system of one Ne atom and a single unsupported 1H-MoTe2 sheet without defects by transition-state theory on HSE06-D3(BJ) on r²SCAN+rVV10 geometries (remark: not checked against measurements; rough, by a factor of ten or more; no tunnelling) => log10 of the rate of crossing the barrier through the sheet in s⁻¹ (per opening, from the gas at 1 bar, 25 °C) -91.5, log10 of the rate of crossing the barrier through the sheet in s⁻¹ (per opening, from the gas at 1 bar, 400 °C) -37.1
single Se atom on free-standing monolayer h-BN with a four-atom hole (one N and its three neighbours) whose 6 edge atoms are each terminated by one H by transition-state theory on RPBE-D3(0) on r²SCAN+rVV10 geometries (remark: not checked against measurements; the atom probably desorbs more easily than it passes; rough, by a factor of ten or more; no tunnelling) => log10 of the rate of crossing the barrier through the sheet in s⁻¹ (from where it lands, 25 °C) -12.8, log10 of the rate of crossing the barrier through the sheet in s⁻¹ (from where it lands, 400 °C) 1.1
single Br atom on pristine freestanding graphene by transition-state theory on HSE06-D3(BJ) on r²SCAN+rVV10 geometries (remark: not checked against measurements; bonds of the sheet break open; the atom probably desorbs more easily than it passes; rough, by a factor of ten or more; no tunnelling) => log10 of the rate of crossing the barrier through the sheet in s⁻¹ (from where it lands, 25 °C) -249.4, log10 of the rate of crossing the barrier through the sheet in s⁻¹ (from where it lands, 400 °C) -104.2
one sulfur atom on free-standing monolayer hexagonal BN with a 21.8° tilt boundary made of pentagons and heptagons, with B–B bonds, relaxed defect not equivalent on both faces, the upper face chosen by convention by transition-state theory on r²SCAN+rVV10 (remark: not checked against measurements; bonds of the sheet break open; a lower site may be missing; the atom probably desorbs more easily than it passes; rough, by a factor of ten or more; no tunnelling) => log10 of the rate of crossing the barrier through the sheet in s⁻¹ (from where it lands from above, 25 °C) -68.7, log10 of the prefactor for crossing the barrier through the sheet in s⁻¹ (from where it lands from above, 25 °C) 12.5, log10 of the rate of crossing the barrier through the sheet in s⁻¹ (from where it lands from above, 400 °C) -23.4, log10 of the prefactor for crossing the barrier through the sheet in s⁻¹ (from where it lands from above, 400 °C) 12.5
single N atom on free-standing single-layer 1H-WS2 with a monovacancy in the upper S plane by transition-state theory on HSE06-D3(BJ) on r²SCAN+rVV10 geometries (remark: not checked against measurements; a lower path may be missing; the atom probably desorbs more easily than it passes; rough, by a factor of ten or more; no tunnelling) => log10 of the rate of crossing the barrier through the sheet in s⁻¹ (from where it lands from above, 25 °C) -112.1, log10 of the rate of crossing the barrier through the sheet in s⁻¹ (from where it lands from above, 400 °C) -42.3
single Cl atom on pristine freestanding graphene by transition-state theory on RPBE-D3(0) on r²SCAN+rVV10 geometries (remark: not checked against measurements; bonds of the sheet break open; the atom probably desorbs more easily than it passes; rough, by a factor of ten or more; no tunnelling) => log10 of the rate of crossing the barrier through the sheet in s⁻¹ (from where it lands, 25 °C) -206.8, log10 of the rate of crossing the barrier through the sheet in s⁻¹ (from where it lands, 400 °C) -85.7
one Br atom on free-standing monolayer h-BN with a six-atom hole (one ring) whose 6 rim atoms each carry one H by transition-state theory on rev-vdW-DF2 on r²SCAN+rVV10 geometries (remark: not checked against measurements; the atom probably desorbs more easily than it passes; rough, by a factor of ten or more; no tunnelling) => log10 of the rate of crossing the barrier through the sheet in s⁻¹ (from where it lands, 25 °C) -9.3, log10 of the rate of crossing the barrier through the sheet in s⁻¹ (from where it lands, 400 °C) 2.2